DFT results

TaNaN2 (Pna21, #33)
functional: DFT-r2SCAN
bulk modulus: 70 GPa

Sn9Cd11Li18AsHS39(011) slab (P1, #1)
functional: DFT-r2SCAN
remark: perhaps lowered by a distortion
surface energy: 0.4 J/m2

CuAu-ordered InGaP2 (P-4m2)
functional: r2SCAN+rVV10
density: 4.51 g/cm³
energy above competing phases: 28 meV/atom
cohesive energy: 3.60 eV/atom

Ni26La8Br3 (P2/m, #10)
functional: DFT-r2SCAN
energy of formation: -0.4 eV/atom

CoFeGe2(100) slab (P21, #4)
functional: DFT-r2SCAN
surface energy: 1.2 J/m2

Pd13Fe(201) slab (C2/m, #12)
functional: DFT-r2SCAN
surface energy: 1.6 J/m2

Pb2Ca5O8 (Immm, #71)
functional: DFT-r2SCAN
energy of formation: -2.5 eV/atom

Pt4NaSi3 (P4/mmm, #123)
functional: DFT-r2SCAN
shear modulus: 52 GPa
Young's modulus: 140 GPa

Hf5In12Sc13CsSe36 (P2/m, #10)
functional: r2SCAN+rVV10
energy of formation: -1.4 eV/atom

NbMg2Li3O6 (Fddd, #70)
functional: DFT-r2SCAN
bulk modulus: 126 GPa

Sn3Ni4 (Pm, #6), neutral vacancy on the Ni sublattice (V_Ni)
functional: DFT-r2SCAN
change of the net moment by a vacancy: 0.00 μB

PdRe3Ti4(421) slab (P4/mmm, #123)
functional: DFT-r2SCAN
surface energy: 3.0 J/m2